Calculated properties

chi-WCo₃, Nb_W, 1 out of 6 / r²SCAN / density of electronic states g(E) within roughly 0.4 eV on either side of the Fermi level: 0.593 states/eV per atom / degree of spin polarisation around E_F: -4.38 % / net spin magnetisation per cell: 8.668 Bohr magnetons / largest on-site spin moment: 0.683 Bohr magnetons
In₄Ga₂SbP₅ in No. 12 / rMS-RPBEl / density of electronic states g(E) within roughly 0.4 eV on either side of the Fermi level: 0.426 states/eV per atom
Zr₂Ag₃ in No. 139, Nb_Zr, 1 out of 10 / BLYP / density of electronic states g(E) within roughly 0.4 eV on either side of the Fermi level: 0.576 states/eV per atom
Sn₃Ge₈Si₃ in No. 8, In_Ge (site 5 of 8), 1 out of 16 / GGA-PBEsol (remark: doubtful: it relaxed to a cell whose proportions differ from the given one's by over 8%) / density of electronic states g(E) within roughly 0.4 eV on either side of the Fermi level: 0.145 states/eV per atom
MgLa₂Ni₄Sb₃ in No. 115 / HISS / density of electronic states g(E) within roughly 0.4 eV on either side of the Fermi level: 0.372 states/eV per atom
CaAu in No. 63 / DFT-LDA / density of electronic states g(E) within roughly 0.4 eV on either side of the Fermi level: 0.519 states/eV per atom
Hf₂Ta₄C₅ in No. 12, Si_C (next to 6 Hf), 1 out of 15 / rev-vdW-DF2 / density of electronic states g(E) within roughly 0.4 eV on either side of the Fermi level: 0.339 states/eV per atom
MgRh4In3 in I4/mmm / vdW-DF-cx / density of electronic states g(E) within roughly 0.4 eV on either side of the Fermi level: 0.271 states/eV per atom
MgIn2 in C2/c / vdW-DF3-opt1 / density of electronic states g(E) within roughly 0.4 eV on either side of the Fermi level: 0.404 states/eV per atom
Ni7B3 in P63mc, neutral B-on-Ni antisite (site 2 of 3), 40-atom cell / r²SCAN / density of electronic states g(E) within roughly 0.4 eV on either side of the Fermi level: 0.603 states/eV per atom
La₃CoBi in No. 140, Sn_Bi, 1 out of 6 / GGA-PBEsol / density of electronic states g(E) within roughly 0.4 eV on either side of the Fermi level: 0.765 states/eV per atom
Hf₃GaC₂ in No. 194 / TASK / density of electronic states g(E) within roughly 0.4 eV on either side of the Fermi level: 0.196 states/eV per atom
TiMo₃S₂Se₆ in No. 8, Bi_S (next to 1 Mo and 2 Ti), 1 out of 4 / rVV10 / density of electronic states g(E) within roughly 0.4 eV on either side of the Fermi level: 0.341 states/eV per atom
GeSi₅C₂ in No. 156, P_C (next to 4 Si), 1 out of 8 / r²SCAN / density of electronic states g(E) within roughly 0.4 eV on either side of the Fermi level: 0.170 states/eV per atom
BiPS in No. 62 / GGA-PBEsol / density of electronic states g(E) within roughly 0.4 eV on either side of the Fermi level: 0.138 states/eV per atom
Ca3Ga4Al2 in C2/m, neutral Ca vacancy (12-fold site), 27-atom cell / HISS / density of electronic states g(E) within roughly 0.4 eV on either side of the Fermi level: 0.281 states/eV per atom
Ba₂Rh₃IrSn₄ in No. 115, Cd_Sn (site 2 of 3), 1 out of 16 / mBEEF / density of electronic states g(E) within roughly 0.4 eV on either side of the Fermi level: 0.589 states/eV per atom
Ca2PdZn4Si3 in P-4m2 / MS-B86bl / density of electronic states g(E) within roughly 0.4 eV on either side of the Fermi level: 0.307 states/eV per atom
auricupride (AuCu₃), Ru_Cu, 1 out of 24 / r²SCAN / density of electronic states g(E) within roughly 0.4 eV on either side of the Fermi level: 0.346 states/eV per atom
TaTi3C4 in Pm-3m, B substituting for C (next to 2 Ta and 4 Ti), 1 in 16 / r²SCAN / density of electronic states g(E) within roughly 0.4 eV on either side of the Fermi level: 0.224 states/eV per atom
body-centered cubic Au, Na_Au, 1 out of 32 / r²SCAN / density of electronic states g(E) within roughly 0.4 eV on either side of the Fermi level: 0.265 states/eV per atom
Cu₂HgSnS₂Te₂ in No. 42, Na_Hg, 1 out of 4 / BEEF-vdW / density of electronic states g(E) within roughly 0.4 eV on either side of the Fermi level: 0.346 states/eV per atom
Ta₄CoP in No. 124 / HSE / density of electronic states g(E) within roughly 0.4 eV on either side of the Fermi level: 0.430 states/eV per atom
BaMg2AgGa in I4mm / r2SCAN+SOC / density of electronic states g(E) within roughly 0.4 eV on either side of the Fermi level: 0.600 states/eV per atom
CaMg5Y4 in P4/mmm, neutral Y-on-Mg antisite (site 1 of 3), 40-atom cell / MS-PBEl / density of electronic states g(E) within roughly 0.4 eV on either side of the Fermi level: 1.004 states/eV per atom
CoPtNi₃Al₅ in No. 99 / rVV10 / density of electronic states g(E) within roughly 0.4 eV on either side of the Fermi level: 0.467 states/eV per atom
W3Si5C8 in Cm / optB86b-vdW / density of electronic states g(E) within roughly 0.4 eV on either side of the Fermi level: 0.220 states/eV per atom
YCu₃O₄ in No. 223, v_O⁰, 32 atoms/cell / r²SCAN (remark: doubtful: the average over energy may be far from the value at the Fermi level itself, and can even change the other way) / density of electronic states g(E) within roughly 0.4 eV on either side of the Fermi level: 0.373 states/eV per atom
VWCr₂ in No. 123, Bi_W, 1 out of 8 / HISS / density of electronic states g(E) within roughly 0.4 eV on either side of the Fermi level: 0.437 states/eV per atom
TaTi₇Ru₆Cu₂ in No. 12, large pair separation / HSE / density of electronic states g(E) within roughly 0.4 eV on either side of the Fermi level: 0.370 states/eV per atom
Pd₂MgAl in No. 123 / GGA-PBEsol / density of electronic states g(E) within roughly 0.4 eV on either side of the Fermi level: 0.368 states/eV per atom
Hf₃MnN in No. 63 / optPBE-vdW / density of electronic states g(E) within roughly 0.4 eV on either side of the Fermi level: 0.859 states/eV per atom